{"formula": "orthorhombic HfSnO4", "sg": "Cmmm", "case": "-0.8% equibiaxial strain in (100)", "xc": "GGA-PBE", "CBM effective mass [m0]": 0.33}
{"formula": "trigonal SiGe11", "sg": "P3m1", "case": "ε_[11-20] = +0.75%, uniaxial", "xc": "GGA-PBE", "cell volume per atom [Å3/atom]": 23.7}
{"formula": "rhombohedral B6AlSb7", "sg": "R3", "xc": "GGA-PBE", "CBM effective mass [m0]": 0.35}
{"formula": "InGaS2", "sg": "R3m", "xc": "PBEsol+D3(BJ)", "cell volume per atom [Å3/atom]": 22.4}
{"formula": "scheelite-type KTcO4", "sg": "I41/a", "case": "under 9 GPa", "xc": "LDA", "theoretical lowest direct bandgap [eV]": 3.089}
{"formula": "monoclinic VCo2NiSi2", "sg": "P21/m", "case": "ε_[001] = -0.5%, uniaxial", "xc": "GGA-PBEsol", "maximum first-shell Co–neighbour separation r_max [Å]": 2.748, "avg. transverse strain εT [%]": 0.194}
{"formula": "orthorhombic Ta2Ni3P4", "sg": "Cmce", "xc": "GGA-PBE", "formation energy per atom [eV atom⁻¹]": -0.41}
{"formula": "tetragonal Ta2NbCo9", "sg": "P4/mmm", "xc": "MACE-MPA-0 (machine-learned potential)", "lowest zone-center optical phonon frequency (negative if imaginary) [cm-1]": 91.81}
{"formula": "monoclinic SnZnS2", "sg": "Pm", "xc": "LDA", "lowest zone-center optical phonon frequency (negative if imaginary) [cm-1]": 57.26}
{"formula": "rhombohedral ordered Sn0.5Ge0.125Si0.375", "sg": "R3m", "case": "+0.5% equibiaxial strain in (0001)", "xc": "GGA-PBEsol", "density of states within about 0.2 eV of the Fermi energy [states/eV per atom]": 0.195, "elastic strain energy [meV atom⁻¹]": 0.357, "average in-plane stress (σxx + σyy)/2 (tensile > 0) [GPa]": 0.452}
{"formula": "zinc-blende GaBi", "sg": "F-43m", "case": "+1.6% uniaxial strain along [001]", "xc": "GGA-PBEsol", "remark": "without LO-TO splitting", "highest-frequency Γ mode without LO–TO splitting [cm-1]": 179}
{"formula": "orthorhombic ordered In0.5Ga0.5Se0.5Te0.5", "sg": "Pbcm", "xc": "GGA-PBEsol", "cell volume per atom [Å3/atom]": 26.3}
{"formula": "rhombohedral ordered Hf0.6Ti0.4N", "sg": "R-3m", "case": "ε_[0001] = +1%, uniaxial", "xc": "GGA-PBEsol", "a-axis length [Å]": 3.107, "lattice constant c [Å]": 38.10, "density ρ [g/cc]": 10.97, "avg. NN distance rNN [Å]": 2.184, "distance from nitrogen to the closest atom in its first coordination shell [Å]": 2.156, "maximum first-shell N–neighbour separation r_max [Å]": 2.243}
{"formula": "orthorhombic Ga4N3As", "sg": "Pmm2", "xc": "GGA-PBEsol", "density of states within about 0.2 eV of the Fermi energy [states/eV per atom]": 0.092}
{"formula": "ZnCu2", "sg": "I4/mmm", "case": "-1% biaxial strain in the (001) plane", "xc": "PET-MAD-S 1.6 (machine-learned potential)", "elastic strain energy [meV atom⁻¹]": 0.306, "average in-plane stress (σxx + σyy)/2 (tensile > 0) [GPa]": -0.362}
{"formula": "hexagonal ReTe2", "sg": "P63/mmc", "xc": "LDA", "density of states within about 0.2 eV of the Fermi energy [states/eV per atom]": 0.910}